Computed values

GGA-PBEsol gives a Cl dopant on a Te site (Cl_Te) in sphalerite ZnTe (1/16 substitution) an a-axis lattice constant of 6.063 Å, an average nearest-neighbor distance at the 4-coordinate dopant site of 2.617 Å and a ΔV/V (per-atom volumes) of -0.116 %.